First-principles data

Sn on Si's site next to interstitial Fe in diamond cubic Si (Fd-3m) (charge +1, spin 3/2, about C2v symmetry, nucleus: Si with 4 Si at 2.33 to 2.36 Å, 4.8 Å from the atom with the most spin, mean of 2 alike) was studied in PBEsol on HSE06 geometries (remark: the isotropic part lacks core polarization), where its A_iso(²⁹Si) equals 0.22 MHz and its A_dip(²⁹Si) (A∥ = A_iso + 2A_dip) equals -1.11 MHz.

Within r2SCAN on HSE06 geometries, a vacancy of C in 4H-SiC (P63mc) (4H polytype, charge -1, spin 1/2, on the quasi-cubic site of C, about Cs symmetry, nucleus: Si with 3 C at 1.88 to 1.93 Å, with the most spin, mean of 2 alike) (remark: the isotropic part lacks core polarization) is found to have an A_iso(²⁹Si) of -306 MHz and an A_dip(²⁹Si) (A∥ = A_iso + 2A_dip) of -28.4 MHz.

Within DD-PBE0 on HSE06 geometries, an interstitial C atom in α-quartz SiO2 (P3221) (charge +1, spin 1/2, about C1 symmetry, nucleus: Si with 3 O at 1.58 to 1.59 Å and 1 C at 2.00 Å, 2.64 Å from the atom with the most spin) (remark: a lower, rearranged state exists; the isotropic part lacks core polarization) is found to have an A_iso(²⁹Si) of -157 MHz and an A_dip(²⁹Si) (A∥ = A_iso + 2A_dip) of -15.8 MHz.

Within r2SCAN on HSE06 geometries, Si on N's site next to a vacancy of N in β-Si3N4 (P63/m) (charge -3, spin 1/2, on the N site with 3 Si at a mean 1.74 Å and the N site with 3 Si at a mean 1.74 Å, about C1 symmetry, nucleus: Si with 4 N at 1.69 to 1.75 Å, 5.23 Å from the atom with the most spin) (remark: the isotropic part lacks core polarization) is found to have an A_iso(²⁹Si) of -53.3 MHz and an A_dip(²⁹Si) (A∥ = A_iso + 2A_dip) of -2.28 MHz.